double perovskite Ba2GdRuO6 by DFT (r2SCAN) → mean Bader basin volume V_Bader of Ba 22.8 Å^3, mean Bader basin volume V_Bader of Gd 13.6 Å^3, mean Bader basin volume V_Bader of Ru 9.6 Å^3, mean Bader basin volume V_Bader of O 13.3 Å^3
SrMg10Ag2 (space group Fmmm) by DFT (r2SCAN) → shear modulus μ 18.7 GPa, Young's modulus E 48.7 GPa, Poisson's ratio 0.31, density 3.01 g/cc, K 41.6 GPa, elastic anisotropy index Aᵁ 0.85